DFT results

compound  space group  system  theory  remark  result
Fe2CoAl2Ga2  Cmm2  2:2 superlattice  r2SCAN meta-GGA  doubtful: the average over energy may be far from the value at the Fermi level itself, and can even change the other way  density of electronic states g(E) within roughly 0.4 eV on either side of the Fermi level 0.596 states/eV per atom
Sr4RhAu  P4/mmm  1 + 1 superlattice  DFT (PBEsol)  -  density of electronic states g(E) within roughly 0.4 eV on either side of the Fermi level 0.429 states/eV per atom
ZrSeHI  -  two-dimensional (2D) nanosheet, bilayer, parallel stacking, Se over H  HSE06+D3  doubtful  electron affinity 2.3 eV
ZnCd5SeSTe4  P3m1  2:2 superlattice  r2SCAN meta-GGA  -  mh* (harmonic average over directions) 0.348 m₀